Simulation summary

Calculations on NbVTcRu (F4̄3m) with GGA-PBEsol yield a formation energy from the elements of -0.25 eV atom⁻¹.